First-principles data

The reaction O-H* + SiH2I2 → O-SiHI2* + H2 (first ligand exchange) on (101)-oriented alpha-cristobalite SiO2 with a silanol number of 4.9 OH/nm2 (all single silanols) (slab area 1.63 nm² per cell) was studied in rev-vdW-DF2//r²SCAN+rVV10 (remark: r2SCAN+rVV10 missed its lab check on barriers), where its forward barrier from the adsorbed state equals 1.42 eV, its ETS relative to the separated reactants equals 0.92 eV, its reverse activation energy relative to the adsorbed products equals 2.18 eV and its overall energy barrier including desorption (largest rise from any state to a subsequent one) equals 1.42 eV. The reaction Ge2H6 → GeH2(GeH3)* + H* (opening one of the surface's Si-Si bonds) on dimerized Si(100)-(2×1) surface saturated with one Cl atom per dimer atom (simulation cell cross-section 1.18 nm²) was studied in ωB97M-V//r²SCAN+rVV10 (remark: r2SCAN+rVV10 missed its lab check on barriers; a lower path may exist), where its activation energy Ea referenced to the adsorbed state equals 2.29 eV and its TS energy relative to separated reactants equals 2.00 eV.